Compound; Case; Theory; Remark; Trap level E_t(0/-1) measured from E_V of the WSe₂ monolayer [eV]; Trap level E_t(0/-2) measured from E_V of the WSe₂ monolayer [eV]; Trap level E_t(-1/-2) measured from E_V of the WSe₂ monolayer [eV]
substitutional W on the Hf site near the interface of amorphous HfO₂ on monolayer WSe₂; site in the amorphous HfO₂ film, 1.8 Å off interface 1, CN = 5 (O); HISS; "one site in one model; one charge is only metastable; includes a wider rearrangement of the stack; not converged with the cell's size; the same calculation in HSE06 missed its lab check"; 2.09; 1.98; 1.87